Computed values

Formula & Case & Theory & Remark & Binding energy to the surface (negative if bound) [eV] \\
\hline
NH3 on trimethylsilylated α-cristobalite SiO2(101) (2.4 OSiMe3 and 2.4 OH per nm²) & coverage 0.61 per nm², intact & RPA@PBEsol//r2SCAN+rVV10 & not checked against measurements; one of several forms of this termination & -0.57 \\